First-principles data

crystal & symmetry & theory & remark & magnetization M [μB/atom] \\
\hline
cubic Ca$_{3}$PCl$_{3}$ & - & GGA-PBE & - & 0.00 \\
monoclinic PbB$_{6}$O$_{4}$N$_{4}$ & C2 & r²SCAN & - & 0.00 \\
NaLaMg2Pb2 & P4/nmm & r²SCAN & - & 0.00 \\
tetragonal K$_{2}$BaWO$_{5}$ & P4/n & GGA-PBE & - & 0.00 \\
LiAlCrVO7 & C2 & r²SCAN & the magnetic order is undecided & 0.09 \\
triclinic Cu$_{2}$FeCrS$_{4}$ & P1 & r²SCAN & - & 0.00 \\
orthorhombic Y$_{2}$FeC$_{4}$ & Ibam & r²SCAN & the magnetic order is undecided & 0.00 \\
YCoSn & Pnma & GGA-PBEsol & the magnetic order is undecided & 0.00 \\